Q: What does phonons alone in PBEsol, at 300 K give for Sc2ON (I4_1/amd)?
A: The electron mean free path at room temperature is 11.1 nm.